Calculated properties

| crystal | space group | theory | calculated bandgap [eV] |
|---|---|---|---|
| CaPtZn | F-43m | DFT (r2SCAN) | 0.0 |
| Cr3MnSi2B4 | Pmm2 | DFT (PBE) | 0.0 |